Mn₄Sb₃As (space group P6̄m2, no. 187)
functional: r2SCAN
formation enthalpy: -0.26 eV per atom